r2SCAN+U, with Tm³⁺ and U = 5 eV run on Tm5H4F11 (P-3m1), U: 5, valence: 3 finished: top of the occupied 4f states (r2SCAN+U) = -3.8 eV, position of the lowest unoccupied 4f level (r2SCAN+U) = 2.5 eV